Calculated properties

r²SCAN shifted to the HSE06 gap with spin–orbit coupling run on BiSF [P63mc] finished: refractive index at 589 nm (E ⊥ c) = 3.15, refractive index for 589 nm light polarised parallel to the c-axis = 3.44
r²SCAN+rVV10 run on He [Fm-3m] finished: effective mass of electrons = 1.50 mₑ
DFT (r2SCAN) run on LuPd2Si2 [I4/mmm] finished: R at λ = 450 nm = 44 %, R at λ = 550 nm = 53 %, R at λ = 633 nm = 59 %, R at λ = 650 nm = 60 %
DFT (r2SCAN) run on AgBiOF2 [Cmcm] finished: calculated E_g^dir (with SOC) = 1.55 eV
r²SCAN+rVV10 run on W3MoSe2S6 [P-6m2] finished: energy above the ground-state hull = 26 meV per atom, cohesive energy = 5.44 eV atom⁻¹, crystallographic density D_x = 7.38 g/cm³, SOC-corrected formation energy = -0.831 eV atom⁻¹
DFT (r2SCAN) run on La2Rh2Ga [Immm] finished: mean atoms-in-molecules (AIM) basin volume for La = 22.1 Å³, mean atoms-in-molecules (AIM) basin volume for Rh = 23.3 Å³, mean atoms-in-molecules (AIM) basin volume for Ga = 19.5 Å³
DFT (r2SCAN) run on PrSiP3 [Pna2_1] finished: ratio of bulk to shear moduli (K/G) = 1.53, P-wave velocity V_P = 5.58 km/s, shear sound velocity = 3.30 km/s, average speed of sound = 3.65 km/s, Debye temperature = 390 K, glass limit of κ_lat = 0.87 W/m·K
r²SCAN+U run on Hg4NiF10 [C2/m] finished: energy above the ground-state hull = 62 meV per atom, crystallographic density D_x = 8.58 g/cm³, SOC-corrected formation energy = -1.684 eV atom⁻¹
r²SCAN+U shifted to the HSE06 gap run on V6O7F5 [P1] finished: refractive index in the long-wavelength limit = 2.35, high-frequency dielectric constant = 5.51, index of refraction at 589 nm = 2.61, long-wavelength Δn = 0.448, 589 nm birefringence = 0.275, direct optical absorption onset E_onset at 1 μm⁻¹ = 1.93 eV
r²SCAN shifted to the HSE06 gap run on Ce2N2Se [P6_3/mmc] finished: calculated excess of the optical onset over the energy gap = 0.22 eV, direct optical absorption onset E_onset at 10 μm⁻¹ = 2.18 eV, direct absorption coefficient at 589 nm = 1.1 per μm, ideal solar cell efficiency for a 0.5 μm thick absorber with direct absorption only = 19.9 %
r²SCAN+rVV10 run on C13H13CuN3O3 [P2_1] finished: slope of E_g versus pressure = -134 meV/GPa, calculated volumetric deformation potential of the energy gap = 1.64 eV, calculated volume deformation potential of the minimum direct band gap = 1.85 eV, hydrostatic bulk modulus = 12.2 GPa
DFT (r2SCAN) run on Pd9Al2Sb [P4/mmm] finished: real permittivity ε′ at 633 nm = -6.2, dielectric loss factor ε″ at 633 nm wavelength = 30
DFT (r2SCAN) run on ScCr6Ge6 [Amm2] finished: compression modulus = 90 GPa
r²SCAN+U run on Rb2CoF6 [Fm-3m] finished: average Bader charge of Rb = 0.93 e, average Bader charge of Co = 1.98 e, average Bader charge of F = -0.64 e
DFT (r2SCAN) run on Cs3PoF8 [I-42m] finished: Fermi-level DOS including spin-orbit effects = 0.04 per eV per atom
r²SCAN+rVV10 run on C10H12F6FeN4O6S2 [P-1] finished: average Bader charge of Fe = 1.60 e, average Bader charge of C = 0.78 e, average Bader charge of O = -1.39 e, average Bader charge of N = -1.39 e, average Bader charge of H = 0.13 e, average Bader charge of S = 3.50 e